Calculated properties

Within DFT (r2SCAN), triclinic Hf15PdC8N8 (01-1) in P1 is found to have a surface energy of 2.33 J/m².